Computed values

Within DFT (r2SCAN), orthorhombic BiF₃ is found to have a modulus of rigidity (G) of 33 GPa and a modulus of elasticity in tension of 85 GPa.
Nb₅C₂(311̄) surface in C2/c, No. 15 was studied in DFT (r2SCAN), where its workfunction equals 3.18 eV.
Within DFT (r2SCAN), ordered Sr₀.₈Ca₀.₂O in I4/m, No. 87 is found to have a static relative permittivity ε_r screening a point charge of 19.1.
Within r2SCAN+rVV10, AgNaTe in F4̄3m, No. 216 (non-spin-polarized) is found to have a density of 5.37 g/cm3 and an E_coh of 2.82 eV atom⁻¹.